Computed values

Crystal & Symmetry & Theory & Theoretical band gap [eV] \\
\hline
rhombohedral ordered MgGe₀.₅Si₀.₅O₃ & No. 146 & HSE06 hybrid DFT & 6.5 \\